Calculations on the band of the Hf-O stretch of OH bonded to Hf (mixed with the bend of OH bonded to Hf; the lower in wavenumber of 2 such; 2 modes per cell) at the reacting site before the step Hf-O-H* + HfCl4 → Hf-O-HfCl3* + HCl (earlier: HfCl4 binds at O-H and loses Cl as HCl, then H2O replaces the grafted group's Cl with OH, releasing HCl (three times)) on α-cristobalite SiO2(101) with 4.9 single silanols per nm² (1.6 nm² cell) with DFT (PBEsol) yield an average interatomic distance in the bonds that stretch of 2.028 Å. With r2SCAN+rVV10, we obtain for the band of the symmetric N-H stretch of weakly hydrogen-bonded NH2 bonded to Si (5 modes per cell) at the reacting site before the step Ru(dmbd)(CO)3 → Ru(dmbd)(CO)2* + CO (dmbd = 2,3-dimethylbutadiene) on β-Si3N4(0001) with 6.0 NH2 and 6.0 NH per nm² (1.5 nm² cell) an average interatomic distance in the bonds that stretch of 1.011 Å, a longitudinal interatomic force constant (Cartesian IFC) of the bond of 41.8 eV/Å² and a H···N hydrogen bond distance of 2.24 Å. With rev-vdW-DF2, we obtain for the band of the O-H stretch of weakly hydrogen-bonded OH bonded to two Zn (one mode per cell) at the reacting site after the step O-H* + HfCl4 → O-HfCl3* + HCl on a-InGaZnO4 with 6.9 surface OH sites per nm² (1.2 nm² per periodic cell) (remark: one small patch, and a learned potential made the glass; the product may have lower forms) an average interatomic distance in the bonds that stretch of 0.978 Å. Calculations on the band of the antisymmetric Ru-O stretch of O bonded to four Ru (the lower in wavenumber of 2 such; one mode per cell) at the reacting site after the step RuCp2 → Ru(C5H5)* + C5H5* on Ru(0001), with a quarter layer of O in hcp hollows (2×2) (1.0 nm² cell) with DFT (PBEsol) (remark: the product may have lower forms) yield an average interatomic distance in the bonds that stretch of 2.046 Å. Calculations on the band of the O-H stretch of hydrogen-bonded OH bonded to two Al (one mode per cell) at the reacting site before the step O-H* + Si(nPr)Cl3 → O-Si(nPr)Cl2* + HCl on hydroxylated α-Al2O3(0001), with 15.3 bridging OH per nm² (1.4 nm² cell) with DFT (PBEsol) yield an average interatomic distance in the bonds that stretch of 0.989 Å. With r2SCAN+rVV10, we obtain for the band of the antisymmetric Si-H stretch of SiH2 bonded to two Ge (one mode per cell) at the reacting site before the step SiH2* → SiH* + H* (bridging neighbouring atoms of two dimers in one row (Ge and Ge)) on otherwise clean silicon(001)-2×1 with a top layer of germanium (2.4 nm² per periodic cell) an average interatomic distance in the bonds that stretch of 1.491 Å and a longitudinal interatomic force constant (Cartesian IFC) of the bond of 16.3 eV/Å².